First-principles data

HSE06 gives S incorporated on the O sublattice complexed with Mg incorporated on the Hf sublattice (S_O–Mg_Hf) in monoclinic HfO2 (space group P21/c, monoclinic) (global-minimum configuration found for each charge state) (remark: its two charges lie on unlike sites or axes; not checked against measurements) a (+2/0) level relative to the valence band maximum of 2.53 eV, a pressure coefficient of the (+2/0) transition level relative to the valence band maximum of 0 meV/GPa and a ∂(E_CBM − ε(+2/0))/∂P of 0 meV/GPa.